1. 4H-carborundum, S on the C site next to B on the C site (S_C–B_C), 4H polytype, charge 0, spin 1/2, on the hexagonal site of C and the quasi-cubic site of C, about C1 symmetry, nucleus: B with 4 Si at 1.87 to 1.92 Å, part of the defect, 4.82 Å from the atom with the most spin: r²SCAN on HSE06 geometries (remark: probably depends on the cell's size) e²qQ/h for ¹¹B -0.19 MHz, Voronoi spin population of the atom 0.000 electrons
2. h-boron nitride, H interstitial next to Mg on the B site (H_i–Mg_B), at the measured lattice, charge +1, spin 1/2, about C1 symmetry, nucleus: B with 3 N at 1.44 to 1.45 Å, 1.44 Å from the atom with the most spin: HSE06 e²qQ/h for ¹¹B 3.66 MHz, electric field gradient asymmetry parameter 0.14, Voronoi spin population of the atom 0.005 electrons, atomic s spin population ρ_s (PAW sphere) -0.002 electrons, site-projected net spin of p character (PAW sphere) -0.001 electrons
3. zinc-blende GaAs (F-43m), B on Ga's site next to a vacancy of Ga, charge -1, spin 1, about Cs symmetry, nucleus: B with 4 As at 2.12 to 2.16 Å, part of the defect, 2.12 Å from the atom with the most spin: HSE06 e²qQ/h for ¹¹B -0.31 MHz, electric field gradient asymmetry parameter 0.08, Voronoi spin population of the atom 0.012 electrons, atomic s spin population ρ_s (PAW sphere) -0.001 electrons
4. wurtzite aluminium nitride, C on the N site next to B on the Al site (C_N–B_Al), charge 0, spin 1/2, about C1 symmetry, nucleus: B with 1 C at 1.65 Å and 3 N at 1.66 to 1.69 Å, part of the defect, 1.65 Å from the atom with the most spin: r²SCAN on HSE06 geometries e²qQ/h for ¹¹B -1.15 MHz, Voronoi spin population of the atom -0.012 electrons
5. quartz (silicon(IV) oxide) (P3_221, trigonal), Hf on the Si site next to B on the Si site (Hf_Si–B_Si), charge 0, spin 1/2, about C1 symmetry, nucleus: B with 4 O at 1.40 to 1.49 Å, part of the defect, 1.48 Å from the atom with the most spin: r²SCAN on HSE06 geometries e²qQ/h for ¹¹B 1.10 MHz, Voronoi spin population of the atom -0.015 electrons